* tetragonal RuNiCuAl<sub>3</sub> (P4mm): PET-OMat-S (machine-learned potential) formation energy -0.54 eV/atom